Calculated properties

According to DD-r2SCAN, interstitial nitrogen in ordered Hf0.5Zr0.5O2 (No. 7) (spin magnetic moments of 0 and 1 μB in charge states +3 and +2, respectively, metastable in charge state +3) (remark: other motions may carry the capture; such barriers missed their lab check, and real ones can be far lower) has a Marcus capture barrier (electron capture at charge +3) of 2.13 eV.

According to HISS, N on O's site next to a vacancy of O in monoclinic HfO2 (P21/c) (on the O site with 3 Hf neighbours at a mean 2.08 Å and the O site with 3 Hf neighbours at a mean 2.08 Å, net spin 1 μB at charge +2 and 0 μB at charge +1, in a metastable form at charge +1) (remark: one charge is never the lowest (negative U); this method missed its lab check) has a transition level above valence band (+2/+1) of 2.53 eV and a transition level below conduction band (+2/+1) of 4.05 eV.

At the r²SCAN level, one chlorine atom introduced into the amorphous Ta50C25N25 structure (average over simulation cells) (remark: not checked against measurements; a learned potential made the glass) shows a zero-point correction to the activation energy of permeation (from Cl2 gas) of 0.03 eV.

According to r²SCAN, H_i near SiO2/4H-SiC on the polar (0001) and (0001̄) faces (model 3) (a-SiO2 on 4H-SiC(0001), Si face, interface 1, 3.1 Å into the SiO2, neighbours 1 O at q = +1, 1 Si at q = -1) (remark: one site in one model; its rebonding leaves an atom further out short of a bond; the defect moves or rebonds away from this site; its depth differs with its charge; the same calculation in HSE06 missed its lab check) has an effective correlation energy U (charge 0) of -0.29 eV.

According to HSE06, in-plane C_Se + V_Se pair in a suspended 2H-MoSe2 monolayer (remark: such values missed their lab check) has a transition level above valence band (+1/0) of -0.10 eV, a transition level below conduction band (+1/0) of 2.07 eV, a transition level relative to the vacuum level (+1/0) of -5.82 eV, a transition level above valence band (0/-1) of 1.17 eV, a transition level below conduction band (0/-1) of 0.81 eV and a transition level relative to the vacuum level (0/-1) of -4.55 eV.

At the rev-vdW-DF2 level, an ordered monolayer of the thiol C6H6S (R-SH → RS* + ½ H2, R = phenyl) on bare (111)-oriented rhodium surface (areal density 3.22 nm⁻², 1-molecule supercell) shows a mean number of bonds to the surface of 6 per molecule, a mean bond length from the molecule's C to the surface's Rh of 2.39 Å and a mean bond length from the molecule's S to the surface's Rh of 2.49 Å.

At the DD-PBE0 on HSE06 geometries level, the complex formed by a zirconium-for-yttrium substitution and a fluorine-for-oxygen substitution in C-type O3Y2 (charge +1, spin 1/2, on the Y site with 6 O at a mean 2.28 Å, about C1 symmetry, nucleus: O with 1 Zr at 2.25 Å and 3 Y at 2.29 to 2.34 Å, 2.25 Å from the atom with the most spin) (remark: the sign means little, as η is near 1) shows a quadrupole coupling eQVzz/h of ¹⁷O of 0.73 MHz.

At the DD-r2SCAN level, a silicon self-interstitial in 3C-CSi (net magnetization 0 μB (q = +4), 1 μB (q = +3)) (remark: such barriers missed their lab check, and real ones can be far lower) shows a Marcus capture barrier (electron capture at charge +4) of 1.05 eV.

According to PBEsol, tetragonal P42/nmc ZrO2 with V substituting 3.12% of the cation sites and N substituting 1.56% of the anion sites (fully relaxed Zr31VO63N supercell, one special quasi-random structure) (remark: not checked against measurements) has a shortest edge of the pseudocubic cell of 5.067 Å, a middle edge of the pseudocubic cell of 5.067 Å and a longest edge of the pseudocubic cell of 5.175 Å.

According to HSE06 (partly with r2SCAN force constants) + T-matrix, a nitrogen-for-arsenic substitution in AsIn (uncharged) (remark: not checked against measurements) has a lowest resonant phonon-scattering frequency (sharp or broad, from the scattering phase shifts) of 2.0 THz.

At the rev-vdW-DF2 level, the band of the symmetric C-H stretch of CH3 bonded to O (3 modes per cell) at the reacting site after the step O-H* + Si(nPr)(OMe)3 → O-Si(OMe)3* + C3H8 on hydroxylated α-cristobalite SiO2(101) (single silanols, 4.9 OH/nm²) (cell covering 1.6 square nanometres) (remark: the product may have lower forms) shows a mean length of the stretching bonds of 1.101 Å.

At the RPBE//r2SCAN+rVV10 level, the etch reaction GaF3(s) + DME(g) → GaF3(DME)(g) (DME = 1,2-dimethoxyethane) of GaF3 (bulk) (R-3c) (remark: only r2SCAN+rVV10 has a lab check's verdict) shows an overall reaction energy per atom removed of 0.46 eV.

According to rev-vdW-DF2, the band of the symmetric C-H stretch of CH3 bonded to Al (one mode per cell) at the reacting site after the step AlMe2(OiPr) → AlMe(OiPr)* + Me* on Mo(110) with no preadsorbed species (cell covering 1.1 square nanometres) (remark: such values missed their lab check in r2SCAN+rVV10; the product may have lower forms) has a harmonic wavenumber of 2920 cm-1.

According to r²SCAN, a Ga atom (bonded to 4 O; 3.93 Å from the defect) at an O vacancy (charge 0; the missing O was bonded to 3 Ga; nearest metals Ga at 1.4 Å, Ga at 1.6 Å, Ga at 2.3 Å, Ga at 3.1 Å and Ga at 3.6 Å) in amorphous Ga2O3 (remark: not checked against measurements; a learned potential made the glass; with the core hole its sign may differ) has an initial-state Ga 1s binding-energy shift (relative to its element's mean in the defect-free film) of 0.58 eV and an initial-state Ga 1s binding-energy shift (relative to the same atom without the defect) of 0.47 eV.

According to ωB97X-D3(BJ), gaseous Si(OMe)3(Me-amd)⁻ (doublet, anion of: (N,N'-dimethylacetamidinato)trimethoxysilane) (remark: the ion is at best metastable) has a zero-point energy of 7.043 eV.

According to rev-vdW-DF2, bond scission in adsorbed SiHN(CH3)2 yielding SiN(CH3)2* + H* on the Ni/Si termination of NiSi(010) (Miller indices for b < a < c) (remark: not checked against measurements) has a reaction energy (each species adsorbed separately) of -0.02 eV.